## MoPd [Pmma], under biaxial strain of +1.5% in the (100) plane
r²SCAN results
cell length a: 4.418 Å
b lattice parameter: 2.759 Å
c-axis lattice parameter: 5.031 Å
D_calc: 10.96 g/cm^3
mean nearest-neighbor separation: 2.725 Å
shortest Pd–X distance (X in the first shell): 2.732 Å

## ZrNi8 [I4/mmm], spins ferromagnetic
r²SCAN results
cell length a: 7.613 Å
c-axis lattice parameter: 3.592 Å
D_calc: 8.946 g/cm^3
mean nearest-neighbor separation: 2.443 Å